Crystal & Case & Method & Remark & Total ionisation cross section σ$_{ion}$ for 50 eV electrons [Å²] & Total ionisation cross section σ$_{ion}$ for 70 eV electrons [Å²] & Total ionisation cross section σ$_{ion}$ for 100 eV electrons [Å²] & Total ionisation cross section σ$_{ion}$ for 200 eV electrons [Å²] & Total ionisation cross section σ$_{ion}$ for 500 eV electrons [Å²] & Total ionisation cross section σ$_{ion}$ for 1000 eV electrons [Å²] \\
\hline
gaseous Cr(CO)5(OH2) & name: aquapentacarbonylchromium & binary-encounter-Bethe (BEB) theory on G0W0 levels//ωB97X-D3(BJ) & not checked against measurements & 19.7 & 21.9 & 22.4 & 19.3 & 12.1 & 7.56 \\
gaseous Ir(C2H4)2 & name: bis(ethylene)iridium & binary-encounter-Bethe (BEB) theory on G0W0 levels//ωB97X-D3(BJ) & not checked against measurements & 19.6 & 20.2 & 19.3 & 15.1 & 8.76 & 5.29 \\
gaseous Cr(CO)5(N2) & name: pentacarbonyl(dinitrogen)chromium & binary-encounter-Bethe (BEB) theory on G0W0 levels//ωB97X-D3(BJ) & not checked against measurements & 19.1 & 21.4 & 22.0 & 19.0 & 12.0 & 7.49 \\
gaseous InH2(AsH3) & name: (arsine)dihydridoindium & binary-encounter-Bethe (BEB) theory on G0W0 levels//ωB97X-D3(BJ) & not checked against measurements & 11.1 & 11.2 & 10.5 & 8.05 & 4.70 & 2.86 \\